{"formula": "Mo(Ni) Σ3 (111)/[1-10] symmetric tilt grain boundary, bcc Mo host with Ni at the boundary", "case": "one impurity atom per 0.69 nm²", "xc": "r2SCAN", "remark": "this method missed its lab check", "segregation energy from a substitutional site in bulk Mo (negative if bound) (most stable site) [eV]": -1.59}